Relaxed structures from a DFT study of CH3C(CH3)NC(CH2)NCH(CH2)CH2 adsorbed on Ni/Si-terminated NiSi(010) (axes b < a < c)

They can include metastable forms and reference structures, such as a clean host or a free molecule. Learned potentials proposed many of the starting structures, and made any amorphous part.

A slab (C8H13N2Ni60Si60), relaxed in rev-vdW-DF2 with the first 48 atoms held:
143
Lattice="15.2252 0 0 -4.7476 11.3801 0 0 0 25" pbc="T T F"
Ni 6.304 1.151 6
Ni 13.917 1.151 6
Ni 0.941 2.584 6
Ni 8.554 2.584 6
Si 3.21 2.788 6
Si 10.822 2.788 6
Si -1.292 3.429 6
Si 6.32 3.429 6
Ni 2.184 4.944 6
Ni 9.797 4.944 6
Ni 4.434 6.378 6
Ni 12.046 6.378 6
Si -0.91 6.582 6
Si 6.702 6.582 6
Si 2.2 7.222 6
Si 9.813 7.222 6
Ni -1.936 8.738 6
Ni 5.677 8.738 6
Ni 0.314 10.171 6
Ni 7.926 10.171 6
Si 2.582 10.375 6
Si 10.195 10.375 6
Si -1.92 11.015 6
Si 5.693 11.015 6
Si 4.785 0.365 7.682
Si 12.397 0.365 7.682
Si 0.283 1.005 7.682
Si 7.895 1.005 7.682
Ni 2.552 1.209 7.682
Ni 10.164 1.209 7.682
Ni 4.801 2.643 7.682
Ni 12.414 2.643 7.682
Si 0.665 4.158 7.682
Si 8.277 4.158 7.682
Si 3.775 4.798 7.682
Si 11.388 4.798 7.682
Ni -1.569 5.003 7.682
Ni 6.044 5.003 7.682
Ni 0.681 6.436 7.682
Ni 8.294 6.436 7.682
Si 4.157 7.952 7.682
Si 11.77 7.952 7.682
Si -0.345 8.592 7.682
Si 7.268 8.592 7.682
Ni 1.924 8.796 7.682
Ni 9.537 8.796 7.682
Ni -3.439 10.229 7.682
Ni 4.174 10.229 7.682
Ni 6.277 1.168 9.346
Ni 0.949 2.551 9.335
Si 3.214 2.786 9.344
Si 10.752 2.823 9.301
Si -1.259 3.364 9.291
Si -0.969 6.629 9.282
Si 2.255 7.165 9.292
Si 2.546 10.421 9.304
Si -1.926 11.01 9.349
Si 5.736 10.979 9.304
Ni 13.938 1.105 9.398
Ni 8.5 2.594 9.399
Si 6.313 3.455 9.372
Ni 2.197 4.894 9.401
Ni 9.749 4.968 9.36
Ni 4.463 6.347 9.354
Ni 11.995 6.398 9.353
Si 6.725 6.549 9.389
Si 9.778 7.264 9.412
Ni 5.709 8.704 9.354
Ni -1.97 8.752 9.359
Ni 7.956 10.143 9.376
Ni 0.282 10.19 9.386
Si 10.223 10.346 9.399
Ni -1.595 4.994 10.833
Ni 10.148 1.192 10.93
Ni 12.361 2.659 10.906
Ni 0.661 6.428 10.867
Ni 1.937 8.775 10.883
Ni 4.192 10.233 10.894
Si 12.351 0.384 10.995
Si 7.875 0.945 11.036
Ni 2.578 1.2 11.006
Ni 4.798 2.668 11.042
Si 0.576 4.139 11.002
Si 11.371 4.771 10.986
Si 4.147 7.976 10.986
Si -0.312 8.534 10.978
Si 4.839 0.412 11.117
Si 0.328 1.051 11.135
Si 8.245 4.155 11.133
Si 3.822 4.818 11.092
Ni 6.068 4.96 11.145
Ni 8.275 6.444 11.112
Si 11.793 7.974 11.085
Si 7.306 8.62 11.097
Ni -3.428 10.264 11.102
Ni 9.599 8.797 11.205
Ni 13.804 1.221 12.497
Ni 2.077 5.005 12.453
Ni 12.133 6.259 12.52
Ni 0.343 10.064 12.513
Ni 8.533 2.49 12.559
Si 10.816 2.761 12.643
Si 3.052 2.877 12.553
Si -1.391 3.521 12.594
Ni 9.832 4.835 12.599
Ni 4.333 6.445 12.575
Si -0.823 6.534 12.627
Si 2.194 7.276 12.623
Ni -1.846 8.621 12.562
Ni 5.596 8.809 12.552
Ni 7.904 10.237 12.584
Si 2.656 10.266 12.597
Ni 0.762 2.71 12.741
Si 6.562 6.724 12.652
Si 9.969 7.07 12.675
Si -1.826 10.918 12.698
Si 5.758 11.079 12.665
Ni 6.374 0.91 12.763
Si 6.289 3.198 12.838
Si 10.197 10.565 12.824
N 3.425 2.04 14.039
N 2.04 0.13 14.222
H -2.631 8.869 14.318
C 2.172 1.475 14.452
C 5.385 3.477 14.531
H 4.705 4.345 14.524
C -3.923 10.673 14.518
C 5.607 0.988 14.625
C 1.185 2.405 14.823
H 5.124 0.03 14.878
C 4.653 2.155 14.855
C -3.396 9.318 14.997
H 11.021 8.579 15.093
H 0.233 2.103 15.241
H 1.558 3.374 15.16
H 14.432 0.587 15.321
H 6.502 1.092 15.264
H 6.151 3.657 15.305
C 10.373 11.173 15.636
H 4.33 2.174 15.918
H 9.743 10.324 15.944
H -2.888 9.437 15.97
H 0.47 0.125 16.516

A slab (C8H13N2Ni60Si60), relaxed in rev-vdW-DF2 with the first 48 atoms held:
143
Lattice="15.2252 0 0 -4.7476 11.3801 0 0 0 25" pbc="T T F"
Ni 6.304 1.151 6
Ni 13.917 1.151 6
Ni 0.941 2.584 6
Ni 8.554 2.584 6
Si 3.21 2.788 6
Si 10.822 2.788 6
Si -1.292 3.429 6
Si 6.32 3.429 6
Ni 2.184 4.944 6
Ni 9.797 4.944 6
Ni 4.434 6.378 6
Ni 12.046 6.378 6
Si -0.91 6.582 6
Si 6.702 6.582 6
Si 2.2 7.222 6
Si 9.813 7.222 6
Ni -1.936 8.738 6
Ni 5.677 8.738 6
Ni 0.314 10.171 6
Ni 7.926 10.171 6
Si 2.582 10.375 6
Si 10.195 10.375 6
Si -1.92 11.015 6
Si 5.693 11.015 6
Si 4.785 0.365 7.682
Si 12.397 0.365 7.682
Si 0.283 1.005 7.682
Si 7.895 1.005 7.682
Ni 2.552 1.209 7.682
Ni 10.164 1.209 7.682
Ni 4.801 2.643 7.682
Ni 12.414 2.643 7.682
Si 0.665 4.158 7.682
Si 8.277 4.158 7.682
Si 3.775 4.798 7.682
Si 11.388 4.798 7.682
Ni -1.569 5.003 7.682
Ni 6.044 5.003 7.682
Ni 0.681 6.436 7.682
Ni 8.294 6.436 7.682
Si 4.157 7.952 7.682
Si 11.77 7.952 7.682
Si -0.345 8.592 7.682
Si 7.268 8.592 7.682
Ni 1.924 8.796 7.682
Ni 9.537 8.796 7.682
Ni -3.439 10.229 7.682
Ni 4.174 10.229 7.682
Si 10.702 2.904 9.214
Si -1.168 3.328 9.222
Si -1.004 6.684 9.232
Si 2.317 7.095 9.201
Si 2.459 10.5 9.191
Si 5.814 10.883 9.21
Ni 13.969 1.066 9.36
Ni 6.215 1.204 9.386
Ni 1.003 2.52 9.412
Ni 8.452 2.637 9.388
Si 6.225 3.482 9.433
Ni 2.24 4.846 9.387
Ni 9.708 4.991 9.392
Ni 4.473 6.296 9.387
Ni 11.965 6.426 9.366
Si 6.747 6.504 9.413
Si 9.733 7.271 9.428
Ni 5.724 8.62 9.409
Ni -2.008 8.783 9.384
Ni 7.981 10.085 9.396
Ni 0.214 10.224 9.36
Si 10.253 10.292 9.435
Si -2.005 11.074 9.441
Si 3.285 2.716 9.451
Ni 10.187 1.187 10.637
Ni 1.936 8.79 10.598
Ni 4.14 10.222 10.643
Ni 12.404 2.66 10.672
Ni -1.554 4.993 10.679
Ni 0.69 6.462 10.716
Si 12.327 0.404 10.918
Si 7.947 0.925 10.903
Si 11.43 4.737 10.917
Si -0.302 8.555 10.933
Si 0.628 4.233 10.963
Si 4.07 7.937 10.993
Si 4.85 0.363 11.192
Si 0.258 1.045 11.167
Si 8.268 4.125 11.207
Ni 6.03 4.983 11.209
Ni 8.229 6.432 11.206
Si 11.824 7.923 11.186
Si 7.22 8.608 11.233
Ni 9.534 8.728 11.25
Ni 2.572 1.141 11.287
Ni 4.757 2.678 11.283
Si 3.688 4.887 11.28
Ni -3.495 10.228 11.258
Ni 13.613 1.388 12.528
Ni 8.829 2.264 12.5
Ni 5.335 9.024 12.528
Ni 0.636 9.884 12.538
Ni 6.527 0.912 12.588
Si 11.131 2.63 12.611
Ni 0.645 2.762 12.579
Si -1.512 3.722 12.623
Ni 9.98 4.665 12.579
Ni 12.299 6.072 12.552
Si -0.637 6.42 12.582
Si 1.977 7.659 12.575
Ni -1.738 8.481 12.612
Si 2.953 10.262 12.64
Ni 7.635 10.353 12.599
Si 5.502 11.35 12.614
Si 2.902 2.973 12.72
Si 6.366 6.812 12.733
Si 10.081 6.894 12.652
Si 9.86 10.621 12.665
Si -1.617 10.714 12.702
Si 6.563 3.205 12.772
Ni 1.624 5.353 12.809
Ni 4.085 6.578 12.801
N 4.467 5.5 14.528
C 3.453 3.19 14.633
C 6.545 3.888 14.569
C 6.721 6.423 14.573
C 3.486 4.654 14.707
N 2.158 5.211 14.702
H 4.398 2.671 14.795
H 7.615 3.994 14.821
H 7.785 6.235 14.778
C 5.862 5.214 14.969
H 6.406 7.307 15.149
H 2.641 2.746 15.226
H 6.199 3.059 15.208
H -0.426 5.592 15.27
H 0.29 7.2 15.443
C 1.646 5.591 15.828
C 0.277 6.184 15.876
H 5.792 5.202 16.075
H -0.093 6.252 16.907
H 3.359 5.003 17.047
C 2.381 5.49 17.133
H 2.53 6.504 17.54
H 1.763 4.945 17.863

A slab (C8H13N2Ni60Si60), relaxed in rev-vdW-DF2 with the first 48 atoms held:
143
Lattice="15.2252 0 0 -4.7476 11.3801 0 0 0 25" pbc="T T F"
Ni 6.304 1.151 6
Ni 13.917 1.151 6
Ni 0.941 2.584 6
Ni 8.554 2.584 6
Si 3.21 2.788 6
Si 10.822 2.788 6
Si -1.292 3.429 6
Si 6.32 3.429 6
Ni 2.184 4.944 6
Ni 9.797 4.944 6
Ni 4.434 6.378 6
Ni 12.046 6.378 6
Si -0.91 6.582 6
Si 6.702 6.582 6
Si 2.2 7.222 6
Si 9.813 7.222 6
Ni -1.936 8.738 6
Ni 5.677 8.738 6
Ni 0.314 10.171 6
Ni 7.926 10.171 6
Si 2.582 10.375 6
Si 10.195 10.375 6
Si -1.92 11.015 6
Si 5.693 11.015 6
Si 4.785 0.365 7.682
Si 12.397 0.365 7.682
Si 0.283 1.005 7.682
Si 7.895 1.005 7.682
Ni 2.552 1.209 7.682
Ni 10.164 1.209 7.682
Ni 4.801 2.643 7.682
Ni 12.414 2.643 7.682
Si 0.665 4.158 7.682
Si 8.277 4.158 7.682
Si 3.775 4.798 7.682
Si 11.388 4.798 7.682
Ni -1.569 5.003 7.682
Ni 6.044 5.003 7.682
Ni 0.681 6.436 7.682
Ni 8.294 6.436 7.682
Si 4.157 7.952 7.682
Si 11.77 7.952 7.682
Si -0.345 8.592 7.682
Si 7.268 8.592 7.682
Ni 1.924 8.796 7.682
Ni 9.537 8.796 7.682
Ni -3.439 10.229 7.682
Ni 4.174 10.229 7.682
Ni 6.275 1.159 9.348
Si 10.752 2.824 9.304
Si -1.264 3.38 9.302
Ni 12.01 6.391 9.347
Si -0.952 6.621 9.295
Si 2.244 7.182 9.309
Si 2.551 10.399 9.322
Si 5.714 10.98 9.313
Ni 13.924 1.112 9.372
Ni 0.956 2.562 9.351
Ni 8.499 2.594 9.394
Si 3.232 2.792 9.362
Si 6.296 3.438 9.371
Ni 2.203 4.909 9.393
Ni 9.754 4.969 9.359
Ni 4.449 6.351 9.366
Si 6.715 6.563 9.376
Si 9.79 7.262 9.404
Ni -1.961 8.746 9.361
Ni 5.699 8.708 9.357
Ni 7.945 10.143 9.368
Ni 0.289 10.186 9.393
Si 10.213 10.333 9.383
Si -1.916 11.009 9.351
Ni 10.144 1.193 10.941
Ni 12.363 2.672 10.901
Ni -1.58 5.006 10.876
Ni 0.674 6.439 10.914
Ni 1.934 8.763 10.943
Ni 4.179 10.231 10.938
Si 12.333 0.391 10.974
Si 0.329 0.961 11.03
Si 7.875 0.958 11.03
Ni 2.587 1.203 11.011
Si 0.599 4.186 10.974
Si 11.384 4.784 10.989
Si 4.147 7.971 11.008
Si -0.322 8.543 10.998
Si 4.823 0.411 11.118
Ni 4.78 2.664 11.108
Si 8.235 4.173 11.113
Si 3.797 4.77 11.114
Ni 6.051 4.979 11.088
Ni 8.284 6.453 11.084
Si 11.793 7.952 11.077
Si 7.318 8.621 11.086
Ni -3.423 10.235 11.08
Ni 9.607 8.794 11.193
Ni 13.828 1.235 12.405
Ni 8.549 2.514 12.534
Ni 0.798 2.613 12.498
Ni 2.086 4.906 12.523
Ni 12.112 6.27 12.547
Ni 5.625 8.795 12.546
Ni 0.304 10.086 12.524
Si 10.821 2.79 12.627
Si -1.346 3.508 12.627
Ni 9.825 4.855 12.584
Ni 4.351 6.412 12.565
Si 6.581 6.716 12.627
Si 2.203 7.193 12.635
Ni -1.873 8.621 12.569
Ni 7.935 10.246 12.557
Si 2.59 10.332 12.584
Ni 6.365 0.989 12.743
Si 3.062 2.744 12.743
Si -0.844 6.553 12.664
Si 9.954 7.089 12.685
Si -1.873 10.922 12.672
Si 5.778 11.056 12.654
Si 6.327 3.276 12.776
Si 10.224 10.611 12.802
N 2.063 0.207 14.129
N 3.556 2.057 14.304
H 4.758 4.511 14.383
C 5.492 3.69 14.454
H -3.042 8.871 14.486
C -3.945 10.876 14.503
C 5.849 1.225 14.671
C 4.874 2.369 14.927
H 5.423 0.267 15.008
C 2.764 1.087 14.983
H -0.239 1.354 15.004
C -3.657 9.516 15.149
H 6.791 1.393 15.222
H 6.262 3.998 15.181
C -0.127 0.331 15.395
H 10.632 8.973 15.356
H 9.352 11.247 15.412
H 4.704 2.457 16.015
H -3.102 9.627 16.095
C 2.726 1.001 16.335
H 0.232 0.399 16.431
H 2.262 0.157 16.832
H 3.163 1.769 16.967

A slab (C8H13N2Ni60Si60), relaxed in rev-vdW-DF2 with the first 48 atoms held:
143
Lattice="15.2252 0 0 -4.7476 11.3801 0 0 0 25" pbc="T T F"
Ni 6.304 1.151 6
Ni 13.917 1.151 6
Ni 0.941 2.584 6
Ni 8.554 2.584 6
Si 3.21 2.788 6
Si 10.822 2.788 6
Si -1.292 3.429 6
Si 6.32 3.429 6
Ni 2.184 4.944 6
Ni 9.797 4.944 6
Ni 4.434 6.378 6
Ni 12.046 6.378 6
Si -0.91 6.582 6
Si 6.702 6.582 6
Si 2.2 7.222 6
Si 9.813 7.222 6
Ni -1.936 8.738 6
Ni 5.677 8.738 6
Ni 0.314 10.171 6
Ni 7.926 10.171 6
Si 2.582 10.375 6
Si 10.195 10.375 6
Si -1.92 11.015 6
Si 5.693 11.015 6
Si 4.785 0.365 7.682
Si 12.397 0.365 7.682
Si 0.283 1.005 7.682
Si 7.895 1.005 7.682
Ni 2.552 1.209 7.682
Ni 10.164 1.209 7.682
Ni 4.801 2.643 7.682
Ni 12.414 2.643 7.682
Si 0.665 4.158 7.682
Si 8.277 4.158 7.682
Si 3.775 4.798 7.682
Si 11.388 4.798 7.682
Ni -1.569 5.003 7.682
Ni 6.044 5.003 7.682
Ni 0.681 6.436 7.682
Ni 8.294 6.436 7.682
Si 4.157 7.952 7.682
Si 11.77 7.952 7.682
Si -0.345 8.592 7.682
Si 7.268 8.592 7.682
Ni 1.924 8.796 7.682
Ni 9.537 8.796 7.682
Ni -3.439 10.229 7.682
Ni 4.174 10.229 7.682
Si 10.737 2.895 9.228
Si -1.184 3.372 9.249
Si 2.479 10.453 9.229
Si 5.796 10.899 9.225
Si -1.014 6.661 9.271
Si 2.264 7.13 9.254
Ni 13.976 1.093 9.363
Ni 6.242 1.185 9.378
Ni 0.996 2.54 9.391
Ni 8.493 2.605 9.354
Si 3.264 2.732 9.421
Si 6.292 3.456 9.381
Ni 2.231 4.878 9.393
Ni 9.74 4.982 9.359
Ni 4.467 6.317 9.359
Ni 11.951 6.42 9.417
Si 6.74 6.529 9.386
Si 9.737 7.265 9.427
Ni 5.708 8.641 9.388
Ni -2.013 8.784 9.385
Ni 7.975 10.103 9.378
Ni 0.228 10.207 9.36
Si 10.24 10.315 9.42
Si -1.989 11.085 9.455
Ni 10.197 1.191 10.682
Ni 12.426 2.66 10.695
Ni 1.908 8.788 10.729
Ni 4.157 10.205 10.714
Ni -1.592 4.995 10.815
Ni 0.635 6.473 10.819
Si 12.352 0.407 10.927
Si 7.96 0.906 10.913
Si 0.611 4.21 10.963
Si 11.366 4.723 11.015
Si 4.073 7.927 10.977
Si -0.348 8.563 10.97
Si 4.833 0.38 11.142
Si 8.368 4.135 11.14
Ni 6.12 4.97 11.121
Si 0.306 1.092 11.162
Ni 4.82 2.683 11.164
Si 3.822 4.857 11.16
Ni 8.239 6.428 11.158
Si 11.711 7.95 11.19
Si 7.23 8.573 11.166
Ni 9.503 8.735 11.239
Ni -3.489 10.253 11.205
Ni 2.623 1.218 11.296
Ni 13.664 1.378 12.535
Ni 8.804 2.277 12.503
Ni 2.005 5.112 12.492
Ni 5.426 8.903 12.509
Ni 0.513 9.986 12.524
Ni 6.514 0.875 12.577
Si 11.151 2.58 12.583
Ni 0.865 2.74 12.596
Si 6.585 3.126 12.628
Ni 12.064 6.22 12.567
Si -0.847 6.475 12.619
Si 2.099 7.426 12.568
Ni -1.857 8.566 12.596
Si 2.852 10.178 12.644
Ni 7.673 10.314 12.56
Si 9.896 10.627 12.587
Si 5.511 11.243 12.585
Si -1.253 3.659 12.678
Si -1.677 10.796 12.694
Si 3.157 3.084 12.834
Ni 9.933 4.588 12.753
Ni 4.232 6.481 12.768
Si 6.454 6.737 12.795
Si 9.797 6.921 12.885
N 6.439 4.157 14.069
H 7.456 8.926 14.145
N 7.495 6.269 14.297
C 7.585 4.905 14.389
C 4.139 3.198 14.503
C 8.789 4.173 14.524
C 4.513 5.741 14.616
C 8.674 7.135 14.597
H 4.641 2.227 14.669
H 8.647 3.121 14.798
C 5.139 4.358 14.774
C 8.148 8.534 14.918
H 9.654 4.616 15.014
H 3.492 5.714 15.031
H 8.978 9.242 15.04
H 5.078 6.487 15.195
H 3.366 3.289 15.286
H 10.365 6.094 15.642
H 5.406 4.249 15.847
C 9.497 6.734 15.843
H 7.571 8.505 15.86
H 9.901 7.653 16.291
H 8.858 6.248 16.597
